First-principles data

HSE run on Br4 Cs1 S1 Ta1 (C2) finished: theoretical E_gap = 3.24 eV
GGA-PBEsol run on TiNb4Mo3 (R-3m), (12-38) surface finished: γ_surf = 2.88 J m⁻²
r²SCAN run on Cu2 Mg1 S2 Se2 Si1(110) slab (C2) finished: γ_surf = 0.48 J m⁻²
linear response in r2SCAN run on Cu2 Ti3 (I4/mmm) finished: EPC constant λ = 2.05